Computed values

PBEsol predicts that Ca₂Cu₂Ga [No. 71] has a computed band gap of 0.00 eV.